Simulation summary

rock-salt LiH, uniaxial strain ∥ [110]: -3% | PBE | theoretical density 0.849 g/cc | average nearest-neighbor distance ⟨dNN⟩ 1.969 angstrom | shortest bond length from H to its first coordination sphere 1.969 angstrom | maximum first-shell bond length around hydrogen 2.007 angstrom | strain averaged over the two transverse directions 0.186 %; vs expt.: unstrained LiH (rock salt, Fm-3m): density 0.77 g/cm³ (X-ray density)
full-Heusler SnFe2Ti, -1% biaxial strain parallel to (001) | PBEsol | theoretical density 8.848 g/cc | average nearest-neighbor distance ⟨dNN⟩ 2.569 angstrom | shortest bond length from Sn to its first coordination sphere 2.569 angstrom | maximum first-shell bond length around tin 2.569 angstrom | out-of-plane strain normal to (001) 0.750 %
Nb3CN2 in Amm2 | r²SCAN | theoretical density 7.527 g/cc | average nearest-neighbor distance ⟨dNN⟩ 2.093 angstrom | lattice parameter along the a axis 2.925 angstrom | lattice constant b 9.211 angstrom | length of lattice vector c 5.219 angstrom | mean radius of the first coordination shell around the niobium site 2.162 angstrom
InNa7O4 in Cmmm | PBE | theoretical density 2.633 g/cc | average nearest-neighbor distance ⟨dNN⟩ 2.320 angstrom | lattice parameter along the a axis 6.802 angstrom | lattice constant b 9.280 angstrom | length of lattice vector c 6.789 angstrom | mean distance between the sodium site and the 2 closest atoms 2.385 angstrom
Be2InN2Cl in P-6m2 | PBE | theoretical density 4.784 g/cc | average nearest-neighbor distance ⟨dNN⟩ 1.978 angstrom | lattice parameter along the a axis 3.062 angstrom | length of lattice vector c 8.392 angstrom | mean distance between the indium site and the 6 closest atoms 2.360 angstrom
ZnCd2MgSe4 in P1 | r²SCAN | theoretical density 4.920 g/cc | average nearest-neighbor distance ⟨dNN⟩ 2.534 angstrom | lattice parameter along the a axis 8.416 angstrom | lattice constant b 8.443 angstrom | length of lattice vector c 8.443 angstrom
MoTaS2Se2 in P3m1 | PBE+D3(BJ) | theoretical density 7.183 g/cc | average nearest-neighbor distance ⟨dNN⟩ 2.477 angstrom | lattice parameter along the a axis 3.290 angstrom | length of lattice vector c 12.31 angstrom | mean distance between the tantalum site and the 6 closest atoms 2.517 angstrom
PbSi2C3 in P3m1 | PBE | theoretical density 6.370 g/cc | average nearest-neighbor distance ⟨dNN⟩ 1.940 angstrom | lattice parameter along the a axis 3.307 angstrom | length of lattice vector c 16.49 angstrom | mean distance between the lead site and the 4 closest atoms 2.199 angstrom
AlGa5Sb6 in R3 | PBEsol | theoretical density 5.337 g/cc | average nearest-neighbor distance ⟨dNN⟩ 2.646 angstrom | lattice parameter along the a axis 7.474 angstrom | length of lattice vector c 21.34 angstrom | mean distance between the antimony site and the 4 closest atoms 2.651 angstrom
HgSbSe2 in P3m1 | PBE | theoretical density 5.668 g/cc | average nearest-neighbor distance ⟨dNN⟩ 2.739 angstrom | lattice parameter along the a axis 4.845 angstrom | length of lattice vector c 6.920 angstrom | mean distance between the mercury site and the 4 closest atoms 2.915 angstrom
AlGaO3 in R3c | PBEsol | theoretical density 5.280 g/cc | average nearest-neighbor distance ⟨dNN⟩ 1.885 angstrom | lattice parameter along the a axis 4.888 angstrom | length of lattice vector c 13.20 angstrom | mean distance between the aluminum site and the 6 closest atoms 1.923 angstrom
SnGeC14 in Imm2 | PBE | theoretical density 4.745 g/cc | average nearest-neighbor distance ⟨dNN⟩ 1.614 angstrom | lattice parameter along the a axis 5.456 angstrom | lattice constant b 5.730 angstrom | length of lattice vector c 8.048 angstrom | mean distance between the tin site and the 4 closest atoms 1.957 angstrom